Calculated properties

According to r2SCAN+U, chromium(II,III) fluoride (space group C2/c, No. 15) has an E_form of -2.89 eV per atom.
According to r2SCAN meta-GGA, Pb₂Ba (space group Pnma, No. 62) has an E_form of -0.62 eV per atom.